Calculated properties

GaN, N interstitial, charge 0, spin 1/2, about Cs symmetry, nucleus: Ga with 4 N at 1.90 to 1.93 Å, 1.9 Å from the atom with the most spin
functional: HSE06
quadrupole coupling eQVzz/h of ⁶⁹Ga: 13.8 MHz
field-gradient asymmetry η: 0.88
net spin on the atom (in its Voronoi cell): 0.004 electrons
net s spin on the atom (in its PAW sphere): -0.004 electrons
net p spin on the atom (in its PAW sphere): -0.008 electrons
net d spin on the atom (in its PAW sphere): 0.009 electrons